Computed values

Compound	Space group	System	Method	Calculated energy band gap [eV]
α-sodium aluminate	-	-	HSE06	6.91
ordered MgHf0.5Zr0.5N2	P2/m	(010)-plane biaxial strain: +2.4%	DSH	2.21
CdAt3	C2	-	PBEsol+SOC	0.65
Ag2HgGeSe3Te	Cm	at 3 GPa	PBEsol	0.00